DFT results

Task: estimate the rev-vdW-DF2 result for the band of the Si-O stretch of OH bonded to Si (mixed with the motion of the slab's own bonds; the lower in wavenumber of 2 such; 2 modes per cell) at the reacting site after the step O-H* + O-HfBr3* → (O)2HfBr2* + HBr (earlier: HfBr4 binds at O-H and loses Br as HBr) on a-SiO2 with 4.1 surface OH sites per nm² (1.5 nm² cell) (remark: not checked against measurements; one small patch, and a learned potential made the glass; the product may have lower forms).
Answer: IR band intensity per simulation cell (electric field along the surface normal) 9.9 km/mol